Calculated properties

According to DFT-PBEsol, trigonal SrEu$_{2}$Bi$_{2}$ in P$\bar{3}$m1, No. 164 has a mean atomic volume of 36.6 A^3/atom. According to DFT-PBEsol, rhombohedral Sc$_{4}$CuAuZnAl in R3m, No. 160 (1/1 SL) has a mean atomic volume of 18.2 A^3/atom.